First-principles data

Task: estimate the DFT (PBEsol) result for Al$_{2}$Co$_{5}$Ti$_{3}$ in No. 123.
Answer: volume 12.2 Å³/atom